First-principles data

Calculations on Au substituting for B in Mg3BN3 in P63/mmc (1 in 6) with HSE06 (remark: doubtful: it includes the strain energy of another functional's geometry) yield a substitutional energy of 6.01 eV.

With HSE06, we obtain for a (11-20)-oriented film of AuSnAs (gold tin arsenide) (~8 Å thick, indexed on the ordered crystal's axes) a work function Φ of 4.60 eV.

With HSE12s, we obtain for the (001) surface of YRe4Si2 in P42/mnm (8.2 Å film) (remark: doubtful: it includes the strain energy of another functional's geometry) a γ_surf of 3.16 J/m².

Calculations on a (10-10) slab of YAgSn intermetallic in P63mc (slab thickness = 8.1 Å) with WC (remark: doubtful: it includes the strain energy of another functional's geometry) yield a γ_surf of 1.49 J/m².